Simulation summary

Task: estimate the HSE06 result for the potassium thallium lithium iodide KTlLi$_3$I$_5$ (space group No. 8).
Answer: average distance from K to its 7 nearest neighbors 3.628 angstrom and average distance from Tl to its 7 nearest neighbors 3.626 angstrom

Task: estimate the r²SCAN result for the potassium zirconium oxide KZrO$_3$ (space group No. 12).
Answer: average distance from K to its 7 nearest neighbors 2.736 angstrom